We ran HSE06 on interstitial Cu in 4H-SiC (P63mc) and found that its charge-state transition level (+1/0) under the CBM is 0.05 eV.
When K_i in zinc-blende gallium arsenide is calculated with DD-RSH-CAM, the charge-state transition level (+1/0) under the CBM is 0.00 eV.